DFT results

KLiSe (space group No. 187); WC; hole mass (harmonic mean over directions) 0.938 m_e; shear modulus (Hill average) 15.57 GPa; Young's modulus (Hill average) 38.36 GPa; elastic constant C11 57.16 GPa; elastic constant C12 19.53 GPa
strontium orthosilicate (space group No. 11); HSE06 (remark: doubtful); hole mass (harmonic mean over directions) 3.145 m_e